First-principles data

Within B3LYP-D4/C-PCM with no outer waters, aqueous-phase [Sc(C2O4)2(H2O)3]− (pentagonal bipyramidal, singlet, ligand bound by 4 carboxyl O; ligand, in any protonation state: oxalate) is found to have a length of the O–H bond to the most positive H atom of 0.971 Å, a zero-point energy (ZPE) of 328.9 kJ mol⁻¹ and a coordination number of Sc of 7.
Within B3LYP-D4/C-PCM with no outer waters, [Mn(C3H4N2)2(H2O)5]2+ (solvent: water) (pentagonal bipyramidal, sextet, ligand bound by 2 ring N, protonated at ring N ×2; ligand, in any protonation state: pyrazole) is found to have a length of the O–H bond to the most positive H atom of 0.970 Å, a zero-point energy (ZPE) of 698.6 kJ mol⁻¹ and a coordination number of Mn of 7.
Within B3LYP-D4/C-PCM with no outer waters, [Fe(C3H4N2)2(H2O)4]2+ (solvent: water) (octahedral, quintet, ligand bound by 2 ring N, protonated at ring N ×2; ligand, in any protonation state: imidazole) is found to have a length of the O–H bond to the most positive H atom of 0.971 Å, a zero-point energy (ZPE) of 639.4 kJ mol⁻¹ and a coordination number of Fe of 6.
Within B3LYP-D4/C-PCM with no outer waters, aqueous [Ba(C6H5O2)(H2O)8]⁺ (capped square antiprismatic, singlet, ligand bound by 1 phenolic O, protonated at phenolic O; ligand, in any protonation state: catecholate) is found to have a length of the O–H bond to the most positive H atom of 0.970 Å, a zero-point energy (ZPE) of 747.9 kJ mol⁻¹ and a coordination number of Ba of 9.
Within B3LYP-D4/C-PCM with no outer waters, aqueous [Au(SO4)(OH)(H2O)2] (square planar, singlet, ligand bound by 1 sulfuryl O; ligand, in any protonation state: sulfate) is found to have a length of the O–H bond to the most positive H atom of 0.978 Å, a zero-point energy (ZPE) of 216.3 kJ mol⁻¹ and a coordination number of Au of 4.
[Mo(C5H7O2)(H2O)4]2+ (solvent: water) (octahedral, quartet, ligand bound by 2 carbonyl O; ligand, in any protonation state: acetylacetonate) was studied in B3LYP-D4/C-PCM with no outer waters, where its length of the O–H bond to the most positive H atom equals 0.974 Å, its zero-point energy (ZPE) equals 555.2 kJ mol⁻¹ and its coordination number of Mo equals 6.
Within B3LYP-D4/C-PCM with no outer waters, [Hg(C2H7NO)2]2+ (solvent: water) (roughly seesaw, singlet, ligand bound by 2 alcohol OH and 2 amine N, protonated at coordinated alcohol O ×2; ligand, in any protonation state: ethanolamine) is found to have a length of the O–H bond to the most positive H atom of 0.969 Å, a zero-point energy (ZPE) of 532.5 kJ mol⁻¹ and a coordination number of Hg of 4.
[Hf(H3SiO4)(OH)2(H2O)3]⁺(aq) (distorted octahedral, singlet, ligand bound by 1 O, protonated at O ×3; ligand, in any protonation state: silicate) was studied in B3LYP-D4/C-PCM with no outer waters, where its length of the O–H bond to the most positive H atom equals 0.972 Å, its zero-point energy (ZPE) equals 377.8 kJ mol⁻¹ and its coordination number of Hf equals 6.
aqueous [Ga(C5H7NO4)(H2O)3]⁺ (octahedral, singlet, ligand bound by 1 amine N and 2 carboxyl O; ligand, in any protonation state: L-glutamate) was studied in B3LYP-D4/C-PCM with no outer waters, where its length of the O–H bond to the most positive H atom equals 0.974 Å, its zero-point energy (ZPE) equals 546.6 kJ mol⁻¹ and its coordination number of Ga equals 6.
Within B3LYP-D4/C-PCM with no outer waters, [Sr(NH2OH)(OH)(H2O)6]⁺(aq) (dodecahedral, singlet, ligand bound by 1 amine N, protonated at O on N; ligand, in any protonation state: hydroxylamine) is found to have a length of the O–H bond to the most positive H atom of 0.969 Å, a zero-point energy (ZPE) of 501.2 kJ mol⁻¹ and a coordination number of Sr of 8.
[GeF2(H2O)](aq) (trigonal pyramidal, singlet) was studied in B3LYP-D4/C-PCM with no outer waters, where its length of the O–H bond to the most positive H atom equals 0.975 Å, its zero-point energy (ZPE) equals 72.9 kJ mol⁻¹ and its coordination number of Ge equals 3.
[Bi(C6H6O7)(H2O)5]⁺(aq) (distorted dodecahedral, singlet, ligand bound by 1 alcohol OH and 2 carboxyl O, protonated at carboxyl O and coordinated alcohol O; ligand, in any protonation state: citrate) was studied in B3LYP-D4/C-PCM with no outer waters, where its length of the O–H bond to the most positive H atom equals 0.978 Å, its zero-point energy (ZPE) equals 654.9 kJ mol⁻¹ and its coordination number of Bi equals 8.
Within B3LYP-D4/C-PCM with no outer waters, [Mn(H2PO4)2(H2O)4](aq) (octahedral, sextet, ligand bound by 2 phosphoryl O, protonated at phosphoryl O ×4; ligand, in any protonation state: phosphate) is found to have a length of the O–H bond to the most positive H atom of 0.973 Å, a zero-point energy (ZPE) of 460.0 kJ mol⁻¹ and a coordination number of Mn of 6.
aqueous [Ru(NH3)6(H2O)]⁴⁺ (capped trigonal prismatic, singlet) was studied in B3LYP-D4/C-PCM with no outer waters, where its length of the O–H bond to the most positive H atom equals 0.974 Å, its zero-point energy (ZPE) equals 713.9 kJ mol⁻¹ and its coordination number of Ru equals 7.
[Co(C2HO4)(H2O)5]2+ (solvent: water) (octahedral, singlet, ligand bound by 1 carboxyl O, protonated at carboxyl O; ligand, in any protonation state: oxalate) was studied in B3LYP-D4/C-PCM with no outer waters, where its length of the O–H bond to the most positive H atom equals 0.976 Å, its zero-point energy (ZPE) equals 445.7 kJ mol⁻¹ and its coordination number of Co equals 6.
aqueous [Ca(SO4)(OH)(H2O)5]⁻ (distorted pentagonal bipyramidal, singlet, ligand bound by 1 sulfuryl O; ligand, in any protonation state: sulfate) was studied in B3LYP-D4/C-PCM with no outer waters, where its length of the O–H bond to the most positive H atom equals 0.970 Å, its zero-point energy (ZPE) equals 390.4 kJ mol⁻¹ and its coordination number of Ca equals 7.